Computed values

alpha-Al2O3 (R-3c, No. 167), H_i-Hf_Al associate, charge -1, spin 1/2, about C1 symmetry, nucleus: O with 3 Al at 1.83 to 1.88 Å and 1 Hf at 2.07 Å, 2.07 Å from the atom with the most spin / PBEsol on HSE06 geometries / isotropic hyperfine parameter a for ¹⁷O: -6.42 MHz / anisotropic part b of the ¹⁷O hyperfine interaction (A∥ = a_iso + 2b): -4.88 MHz / ¹⁷O C_Q: 2.26 MHz / atomic spin population (Voronoi partitioning): 0.052 electrons
InP, Ga_P, charge -1, spin 1/2, about C1 symmetry, nucleus: In with 1 Ga at 2.53 Å and 3 P at 2.57 to 2.61 Å, 2.53 Å from the atom with the most spin / PBEsol on HSE06 geometries / atomic spin population (Voronoi partitioning): 0.026 electrons
OZn, In_Zn-Ag_Zn associate, charge +1, spin 1/2, about C1 symmetry, nucleus: Zn with 4 O at 1.95 to 1.99 Å, 3.05 Å from the atom with the most spin / PBEsol on HSE06 geometries (remark: the isotropic part lacks core polarization) / isotropic part of the zinc-67 hyperfine coupling: -5.16 MHz / b(⁶⁷Zn) (hyperfine convention A∥ = a + 2b): 1.26 MHz
Mo(110)-(2×1)-O (θ = 1/2, 3-fold hollow sites), N atom (bonded to 2 C and Hf) of intact adsorbed HfCp(NMe2)3, at a coverage of 0.89/nm² / r2SCAN ΔSCF on r2SCAN+rVV10 geometries (remark: not checked against measurements; at best metastable, as a reacted form is lower) / initial-state part of the N 1s shift (relative to N bonded to 2 C and Hf in gaseous HfCp(NMe2)3, a mean over 3 such atoms, after adding the adsorbate-free surface's work function): 1.50 eV
Si, Te_Si-Ge_Si associate, charge +1, spin 1/2, about C3v symmetry, nucleus: Si with 4 Si at 2.35 to 2.36 Å, 5.73 Å from the atom with the most spin, mean of 3 alike / DD-PBE0 on HSE06 geometries (remark: probably depends on the cell's size; sensitive to the k-mesh; the isotropic part lacks core polarization) / ²⁹Si isotropic hyperfine coupling constant: -17.6 MHz / ²⁹Si anisotropic HFCC A_aniso (A∥ = A_iso + 2A_aniso): -0.28 MHz
Si-O bond breaking by acid hydrolysis (H3O⁺, aqueous) in the Si(OH)3-OSi(OH)2F cluster model of SiO2, 3 extra explicit H2O, [etchant] = 1 M, associative alternative to the lowest pathway found / ωB97M-V/C-PCM//B3LYP-D4 (remark: this method missed its lab check; probably too high, as the hydronium must stay beside the bond) / activation free energy at 25 °C (largest rise from the reactants or any earlier minimum): 112.7 kJ mol⁻¹
adsorbate-free Ru(0001), band of the symmetric Ru-N stretch of N bonded to two C and two Ru (mixed with the motion of the slab's own bonds; one mode per cell) at the reacting site before the step NMe2* → MeN=CH2* + H* (earlier: NMe2 is adsorbed alone), 1.0 nm² surface cell / DFT (PBEsol) (remark: not checked against measurements) / surface-normal component of the infrared intensity per cell: 1.3 km/mol
adsorbate-free β-Si3N4(10-10), surface Si atom (bonded to 3 N, and to C of the adsorbate; 0.5 Å above the adsorbate-free surface's top heavy atom; one of 2 alike) beside reacted AlMe3 (split into CH3Al (on N) and 2 × CH3 (on Si)), at a coverage of 0.76/nm² / r2SCAN ΔSCF on r2SCAN+rVV10 geometries (remark: its lab check passed, but had no case like this; other products may be lower) / Si 2p3/2 core ionization energy (relative to the vacuum level of the surface with no adsorbate, calibrated using one experimental peak): 107.52 eV / Si 2p3/2 CLS relative to the substrate component: 0.13 eV / initial-state component of the Si 2p3/2 binding energy shift with respect to the substrate line: -0.04 eV / core-hole screening contribution to the Si 2p3/2 BE shift relative to the substrate signal: 0.17 eV
Mg substituting for one Ni atom at a depth of 4.3 Å in Al-terminated NiAl(100) / r2SCAN+rVV10 on rescaled rev-vdW-DF2 geometries (remark: the same calculation in rev-vdW-DF2 missed its lab check on pure metals; the clean slab may be magnetic) / Mg-on-Ni substitutional formation energy E_form with chemical potentials from the elemental solids (Ni ferromagnetic): 2.27 eV
Pca2₁ ZrO2 with 6.25% Er on cation sites, compensated by vacancies on 1.56% of O sites, -2% biaxially strained (001) film, disorder represented by a single Zr30Er2O63 SQS, concerted polarization flip via Pbcm as the oxygens pass between cations from one side of their plane to the other / r2SCAN meta-GGA (remark: not checked against measurements) / activation barrier for ferroelectric switching: 131.3 meV per formula unit / energy of the polarization-reversed state with respect to the starting state, for a fixed dopant arrangement: 1.9 meV per formula unit / c-axis spontaneous polarization, half the polarization change on switching: 66.2 μC/cm2
amorphous In-Zn-O with In:Zn = 1:2, Zn atom (bonded to 4 O; 3.86 Å from the defect) at an O vacancy (charge +2; the missing O was bonded to 1 In and 3 Zn; nearest metals Zn at 1.9 Å, Zn at 2.3 Å, In at 2.3 Å, Zn at 2.6 Å and Zn at 2.9 Å) / HSE06 on r2SCAN geometries (remark: such values missed their lab check; a learned potential made the glass) / C_Q(⁶⁷Zn): 21.6 MHz
C dangling bond (backed by three C, a C on a Si site of the top layer) with added NH2 near the interface of SiO2 on the polar faces of 4H-SiC (model 4), 1.1 Å deep in 4H-SiC, interface 1, Si-face (0001) 4H-SiC/SiO2 / HSE06 hybrid DFT (remark: one site in one model; the defect moves or rebonds away from this site; its depth differs with its charge; this method missed its lab check) / isotropic C-13 hyperfine coupling of the atom with the largest spin density, charge state +1: 87.8 MHz
Al3Ti (I4/mmm, No. 139), sulfur trapped by the titanium vacancy / r2SCAN meta-GGA (remark: not checked against measurements) / base-10 logarithm of the number of vacancies per host atom needed to bind half of the sulfur atoms at 100 °C: -36.7 / base-10 logarithm of the number of vacancies per host atom needed to bind half of the sulfur atoms at 400 °C: -21.0 / base-10 logarithm of the number of vacancies per host atom needed to bind half of the sulfur atoms at 800 °C: -13.7
α-cristobalite SiO2(101) surface with 4.9 OCH3 groups per nm², Ga atom (in C2H6Ga; bonded to 2 C, and to O of the surface) of reacted GaMe3 (split into C2H6Ga (on O) and C2H6 (with CH3 from the slab, with no bond to the surface)), at a coverage of 0.61/nm² / PBEsol ΔSCF on r2SCAN+rVV10 geometries (remark: its lab check passed, but had no case like this; its calibration, in a metal, may not carry over; other products may be lower) / Ga 2p3/2 core ionization energy (relative to the vacuum level of the surface with no adsorbate, calibrated using one experimental peak): 1121.77 eV
bixbyite In2O3 (Ia-3), Hf on In's site next to interstitial O, charge 0, spin 1/2, on the In site with 6 O at a mean 2.19 Å, about C1 symmetry, nucleus: O with 1 Hf at 2.07 Å, 1 O at 2.09 Å and 2 In at 2.09 to 2.19 Å, 2.09 Å from the atom with the most spin / HSE06 hybrid DFT (remark: this charge is never the stable one) / isotropic hyperfine parameter a for ¹⁷O: -78.1 MHz / anisotropic part b of the ¹⁷O hyperfine interaction (A∥ = a_iso + 2b): -64.6 MHz / ¹⁷O C_Q: -3.83 MHz / EFG asymmetry parameter η: 0.19 / atomic spin population (Voronoi partitioning): 0.389 electrons / PAW-sphere s spin population of the atom: 0.012 electrons
fluorine-terminated m-HfO2(001) with a bridging F density of 7.6 nm⁻², surface Hf atom (bonded to 4 O and 2 F, and to O of the adsorbate; 1.0 Å below the adsorbate-free surface's top heavy atom) beside reacted hexafluoroacetylacetone (enol) (split into C5HF6O2 (on Hf) and H (on O)), at a coverage of 0.95/nm² / HSE06 ΔSCF on r2SCAN+rVV10 geometries (remark: its lab check passed, but had no case like this; one of several forms of this termination; the surface is metastable, as it has a lower form; its calibration, in a metal, may not carry over; other products may be lower; less sure for a transition metal in a compound) / Hf 4f7/2 core ionization energy (relative to the vacuum level of the surface with no adsorbate, calibrated using one experimental peak): 22.71 eV
4H-CSi, P_C-Mg_Si associate, on the quasi-cubic site of C and the quasi-cubic site of Si, net spin 2 μB at charge +1 and 1 μB at charge 0 / HISS (remark: the spin is unsure; such values missed their lab check) / PL band width W(0 K) for electron capture by the +1 state: 0.43 eV
V_O–2H complex near the a-Al2O3/β-Ga2O3(-201) interface, 0.7 Å from interface 2 on the amorphous Al2O3 side / TASK (remark: one site in one model; a metastable level in HSE06; the passivant doesn't stay bonded at the defect; its depth differs with its charge; the same calculation in HSE06 missed its lab check) / (+4/+3) CTL referenced to the VBM of β-Ga2O3: 3.05 eV / (+3/+2) CTL referenced to the VBM of β-Ga2O3: 1.32 eV
AsGa, Ga_As-C_As associate, charge -1, Cs symmetry, local vibrational mode: the 2nd highest of 3 / r2SCAN meta-GGA (remark: the structure may be metastable in r2SCAN; may depend on the cell's size and k-points) / fraction of the mode's kinetic energy localized on the defect's C atom: 0.93 / fraction of the mode's kinetic energy on a Ga atom 2.04 Å from the defect's C atom: 0.02 / angle between ⟨100⟩ and the displacement of the defect C atom: 7 °
clean TiN(100), Si atom (in SiH3; bonded to 3 H, and to 2 Ti of the surface) of the adsorbed product of the step SiH3(NiPr2) → SiH3* + NiPr2*, at a coverage of 0.86/nm² / PBEsol ΔSCF on r2SCAN+rVV10 geometries (remark: not checked against measurements; the product may have lower forms) / ΔBE(Si 2p3/2) vs. Si bonded to 3 H and N in SiH3(NiPr2)(g) (adsorbate-free surface work function added): -3.63 eV
the gas-phase ion-pair formation e⁻ + GeH(NMe2) → GeH⁻ + NMe2⁺ (rearranged) + e⁻ / CCSD(T)//ωB97X-D3(BJ) (remark: not checked against measurements) / thermochemical onset at 0 K: 7.98 eV
ZrCl4 adsorbed on GaN(10-10), with one F on each top Ga and one H on each top N, coverage 1.01 per nm², reacted: ZrFCl4 (with F from the surface, on F and Ga) / r2SCAN+rVV10 (remark: not checked against measurements; other products may be lower) / adsorption energy with surface reaction, referenced to the gas-phase molecule (exothermic negative): -1.71 eV
the reactant complex of the gas-phase ligand exchange Ir(CH2CHCHCH2)Cp + AlCl3 → Ir(CH2CHCHCH2)Cl + AlCpCl2, singlet / ωB97X-D3(BJ) / Al-C internuclear distance for the bond formed in going from reactants to products: 2.91 angstrom / Al-C Mayer bond order (bond formed by the reaction): 0.05
amorphous In-Zn-O with In:Zn = 2:1, In atom (bonded to 5 O; to 6 O without the defect; 2.92 Å from the defect) at interstitial H (charge -1; as a hydroxyl; nearest metals Zn at 2.5 Å, In at 2.6 Å, In at 2.6 Å, Zn at 2.7 Å and In at 2.9 Å) / r2SCAN meta-GGA (remark: not checked against measurements; a learned potential made the glass; it may ionize in a larger cell; metals trap two of the electrons, and in HSE06 such forms are almost never as stable as charge +1; includes a lasting rearrangement of the glass; without the cell's charged background, about 0.2 eV higher per unit of positive charge; with the core hole its sign may differ) / initial-state In 1s core-level binding energy shift relative to the In average in the defect-free film: 0.34 eV / change in the atom's initial-state In 1s binding energy on introducing the defect: 0.14 eV
monoclinic O2Zr, Be_Zr, charge -1, spin 1/2, about C1 symmetry, nucleus: O with 3 Zr at 2.10 to 2.20 Å and 1 O at 2.19 Å, 2.19 Å from the atom with the most spin / r2SCAN on HSE06 geometries (remark: this charge is never the stable one) / ¹⁷O C_Q: -5.52 MHz / atomic spin population (Voronoi partitioning): 0.327 electrons
Co(0001)-supported Sb3 cluster, lowest-lying isomer found, unreacted with the support / r2SCAN+rVV10 (remark: this method missed its lab check; a larger cell may hold a lower, longer shape) / energy gain per atom on clustering of isolated adatoms (positive if clustering is favourable): 0.06 eV / adatom detachment energy (one atom, final state an isolated adatom): 0.10 eV / cluster binding energy per atom with respect to atoms in vacuum (> 0 if bound): 4.04 eV
amorphous SiO2/amorphous InGaZnO4 heterostructure, O atom (bonded to 3 Si at 1.74 to 1.77 Å; 4.5 Å from the defect's centre; 5.7 Å into the amorphous SiO2 from the interface) at an O vacancy (charge +2; 3.2 Å into the amorphous SiO2 from the interface) in a stack / HSE06 ΔSCF (remark: atoms' shifts narrowly missed their lab check; one small model of the interface; includes a wider rearrangement of the stack; atoms move off their sites; not converged with the cell's size) / O 1s binding energy shift with respect to the same atom without the defect: 3.25 eV
Pd2Si (P-62m, No. 189), Pd vacancy diffusion, diffusion of the material's own atoms / r2SCAN meta-GGA (remark: not checked against measurements; activation energies built on it missed their lab check) / barrier to long-range 3D migration: 0.90 eV
Ce_Mg-doped MgZnO2 (Pmc21) at 12.5% site fraction, 2.6×10²¹ Ce/cm³, ordered alloy supercell, periodic charge-neutral doping, pristine r2SCAN lattice constants / r2SCAN meta-GGA (remark: not checked against measurements) / shift of the Fermi level relative to the conduction band edge due to spin-orbit coupling (rigid-band undoped host, same electron count): -0.001 eV
the gas-phase dissociative ionization e⁻ + Zr(vinyl)(NMe2)3 → Zr(NMe2)3⁺ + C2H3 + 2 e⁻ / PBE0-D3(BJ)//ωB97X-D3(BJ) (remark: not checked against measurements) / thermochemical onset at 0 K: 8.60 eV
antipolar orthorhombic (Pbca) ZrO2 with Ge on 3.12% of the cation sites and Ce on 3.12% of the cation sites, stress-free, one quasi-random Zr30GeCeO64 cell / r2SCAN+rVV10 / effective coordination number of O: 3.4 / mean bond length around O: 2.141 angstrom
BiSbTe3 (P2/m, No. 10), Ir_Sb, ordered alloy / HSE06 hybrid DFT / Ir–Te nearest-neighbour bond length for charge 0: 2.68 angstrom / Ir dopant offset from the lattice site at q = 0: 0.26 angstrom